Computed values

| Compound | System | Method | Remark | Intrinsic coercive field for forward switching, from the steepest slope of the energy path [MV/cm] | Intrinsic Ec from the steepest slope of the path (backward) [MV/cm] |
|---|---|---|---|---|---|
| wurtzite AlN with Mg on 8.33% of the cation sites and Si on 8.33% of the cation sites | (0001) film at -3% biaxial strain, one quasi-random Al40Mg4Si4N48 cell, uniform polarization reversal through the layered hexagonal structure | r²SCAN+rVV10 | this method missed its lab check; real films switch at far lower fields | 53.1 | 51.8 |
| wurtzite AlN with Be on 12.5% of the cation sites and Zr on 12.5% of the cation sites | stress-free, one quasi-random Al36Be6Zr6N48 cell, uniform polarization reversal through the layered hexagonal structure | DFT-LDA | the same calculation in r2SCAN+rVV10 missed its lab check; real films switch at far lower fields | 17.2 | 17.3 |
| wurtzite AlN with 8.33% Zn and 8.33% Sn on the cation sublattice | cell relaxed to zero stress, single Al40Zn4Sn4N48 SQS, all units switched together via the layered hexagonal phase | r2SCAN meta-GGA | the same calculation in r2SCAN+rVV10 missed its lab check; real films switch at far lower fields | 31.4 | 30.8 |
| wurtzite AlN with 8.33% Be and 8.33% Ge on the cation sublattice | cell relaxed to zero stress, single Al40Be4Ge4N48 SQS, all units switched together via the layered hexagonal phase | DFT-LDA | the same calculation in r2SCAN+rVV10 missed its lab check; real films switch at far lower fields | 27.1 | 27.8 |
| Pca2₁ ZrO2 with 6.25% Ca on cation sites, compensated by vacancies on 3.12% of O sites | biaxially strained (+2%) (001) film, single Zr30Ca2O62 SQS, coherent polarization reversal, O-crossing path through Pbcm (cation planes traversed) | GGA-PBEsol | the same calculation in r2SCAN+rVV10 missed its lab check; the polar phase is strongly distorted; real films switch at far lower fields | 15.3 | 17.2 |
| Pca2₁ ZrO2 with 6.25% Lu on cation sites, compensated by vacancies on 1.56% of O sites | biaxially strained (0%) (001) film, single Zr30Lu2O63 SQS, coherent polarization reversal, O-crossing path through Pbcm (cation planes traversed) | r2SCAN meta-GGA | the same calculation in r2SCAN+rVV10 missed its lab check; real films switch at far lower fields | 16.3 | 15.6 |
| polar Pca2₁ ZrO2 with cation-site fractions of 6.25% Al and 6.25% Ta | Zr28Al2Ta2O64 SQS (one configuration), (001) film strained biaxially by -2%, collective polarization reversal with role reversal of polar and spacer layers | r2SCAN meta-GGA | the same calculation in r2SCAN+rVV10 missed its lab check; real films switch at far lower fields | 9.5 | 8.9 |
| cation-substituted wurtzite AlN with 25 Mg and 25 Zr atoms per 100 cation sites and the dopants filling whole columns normal to the basal plane | zero stress, Al24Mg12Zr12N48 supercell, homogeneous polarization switching via the layered hexagonal phase | DFT-LDA | the same calculation in r2SCAN+rVV10 missed its lab check; real films switch at far lower fields | 7.2 | 7.3 |
| polar Pca2₁ ZrO2 with cation-site fractions of 12.5% Y and 6.25% W | fully relaxed, one Zr26Y4W2O64 SQS, uniform switching through the tetragonal P4_2/nmc structure | r²SCAN+rVV10 | this method missed its lab check; the path passes a structure below both polar states; the tetragonal structure is distorted; real films switch at far lower fields | 9.1 | 9.7 |
| polar orthorhombic (Pca21) Hf0.5Zr0.5O2 with Ba on 3.12% of the cation sites and compensating vacancies on 1.56% of the O sites | (111) film at -3% biaxial strain, one quasi-random Zr16Hf15BaO63 cell, uniform polarization reversal with oxygen crossing the cation planes, through Pbcm | DFT-LDA | the same calculation in r2SCAN+rVV10 missed its lab check; real films switch at far lower fields | 16.0 | 19.0 |
| Pca2₁ HfO2 with 6.25% Y on cation sites, compensated by vacancies on 1.56% of O sites | (111)-oriented film at -3% epitaxial strain, biaxial, one Hf30Y2O63 special quasirandom structure, uniform switching through the t-phase | r2SCAN meta-GGA | the same calculation in r2SCAN+rVV10 missed its lab check; real films switch at far lower fields | 6.1 | 7.3 |
| polar orthorhombic ZrO2 (S.G. 29, Pca21), 3.12% O site vacancies, uncompensated | (001) film, 0% biaxial, Zr32O62 cell, uniform switching via Pbcm (O across cation planes) | DFT-LDA | the same calculation in r2SCAN+rVV10 missed its lab check; real films switch at far lower fields | 12.5 | 12.4 |
| polar Pca2₁ ZrO2 with cation-site fractions of 3.12% Mg and 6.25% Nb | zero stress, one Zr29Nb2MgO64 SQS supercell, coherent switching, oxygen moving across the cation planes, Pbcm pathway | r2SCAN meta-GGA | the same calculation in r2SCAN+rVV10 missed its lab check; real films switch at far lower fields | 14.0 | 14.2 |
| Pca2_1 ZrO2:Mg with 3.12% Mg on the cation sublattice and 1.56% compensating plus 1.56% uncompensated V_O on the O sublattice | zero stress, one Zr31MgO62 SQS supercell, coherent switching, oxygen moving across the cation planes, Pbcm pathway | r²SCAN+rVV10 | this method missed its lab check; real films switch at far lower fields | 12.9 | 12.6 |
| polar Pca2₁ ZrO2 with cation-site fractions of 3.12% Ge and 3.12% Ce | no applied stress, Zr30GeCeO64 quasirandom supercell (one configuration), homogeneous reversal via polar-spacer layer interchange | GGA-PBEsol | the same calculation in r2SCAN+rVV10 missed its lab check; real films switch at far lower fields | 8.0 | 6.8 |
| polar orthorhombic (Pca21) ZrO2 with Zn on 3.12% of the cation sites and compensating vacancies on 1.56% of the O sites | (001) film at 0% biaxial strain, one quasi-random Zr31ZnO63 cell, uniform polarization reversal with oxygen crossing the cation planes, through Pbcm | DFT-LDA | the same calculation in r2SCAN+rVV10 missed its lab check; real films switch at far lower fields | 14.4 | 14.4 |